First-principles data

Crystal; Space group; Case; Functional; Electronic density of states near the Fermi level (within about 0.4 eV) [states/eV per atom]
TaW6Mo; Cmmm; lead dopant on a molybdenum site, substituted fraction x = 1/4; HSE; 0.336
Mg2Ir2Si; P4/mbm; neutral vacancy on the magnesium sublattice, periodic cell with 40 atoms; GGA-PBEsol; 0.355